First-principles data

| compound | space group | system | functional | remark | result |
|---|---|---|---|---|---|
| Ti3WB4 (0 0 1) | Pm, no. 6 | terminated by half a plane of Ti over B, B, Ti and W | r2SCAN | - | E_vac − E_F 3.1 eV |
| 1T-platinum(IV) sulfide | - | substitutional chlorine impurity at the sulfur site | r2SCAN+rVV10 with HSE06 band edges | - | zero-phonon line for hole capture in charge state 0 0.68 eV; lattice relaxation energy for hole capture by the 0 charge state 0.26 eV; average phonon energy ⟨ħω⟩ for hole trapping at a defect of charge 0 25 meV; Huang–Rhys factor (lower bound) for hole capture in the 0 charge state 10.2; classical barrier for nonradiative hole capture in charge state 0 0.18 eV; peak photon energy emitted if hole capture by the 0 charge state is radiative 0.43 eV |
| CaSnSiO5 | C2/c | (110) surface, ending in O over CaSiO, from the bulk band edges | r2SCAN | - | electron affinity χ 3.4 eV |
| Pb2NbO2(SeO3)2Cl | P21, no. 4 | substitutional bismuth impurity at the lead site, 2a site (0.31, 0.45, 0.52), most favorable growth conditions for the defect | r2SCAN with HSE06 band edges | further charges may be stable | ΔE_f(q = +1) with the Fermi energy at the VBM -1.77 eV |
| La2NiO3F2 (1 1 0) | Cccm, no. 66 | terminated by F over Ni, from the bulk band edges | r2SCAN+U | - | ionization potential 5.2 eV |
| LiGe | I41/amd | (001) surface, ending in Li over Ge | r2SCAN | - | out-of-plane displacement of outer lithium atoms (positive away from the slab centre) 0.09 Å |
| 3R-molybdenum diselenide | - | substitutional tantalum impurity at the molybdenum site | HSE06 | - | (1-/0) level relative to the valence band maximum 0.08 eV; (1-/0) level's depth below the conduction band minimum 1.33 eV |
| (ScxIn1−x)2Si2O7 (x = 0.25) | C2/m, no. 12 | substitutionally disordered alloy | r2SCAN | - | volume 12 Å3/atom |